Calculated properties

When Ba4PI5 in #12 is calculated with EV93 (remark: doubtful), the directionally averaged hole effective mass (harmonic mean) is 3.713 m₀.
We ran optB88-vdW on HfCr2N in P4/nmm and found that its DOS near EF (about ±0.2 eV) is 0.545 states/eV per atom.
We ran DFT (LDA) on MgCN2 in R-3m (-3% uniaxial strain along [11-20]) and found that its computed VBM–CBM gap is 3.40 eV.
We ran DFT-PBEsol on ordered SnZn2Se0.5Te2.5 in #156 and found that its polycrystalline shear modulus in the Voigt-Reuss-Hill approximation is 21.85 GPa, its Young's modulus (Voigt–Reuss–Hill average) is 58.19 GPa, its elastic constant C11 is 82.33 GPa, its elastic constant C12 is 46.72 GPa, its elastic constant C13 is 41.39 GPa and its elastic constant C33 is 94.41 GPa.